DFT results

When PbTe (lead telluride) [P63/mmc] (-1% [0001] uniaxial strain) is calculated with DFT (PBEsol), the theoretical bandgap is 0.00 eV. Experimentally, unstrained PbTe (phase not stated) has a band gap of 0.31 eV (300 K, at L point).
When Ta2Mo8AlNi [P-1] is calculated with PET-OMat-S (machine-learned potential) (remark: without LO-TO splitting), the highest phonon wavenumber at q = 0 (without LO–TO splitting) is 319 cm⁻¹.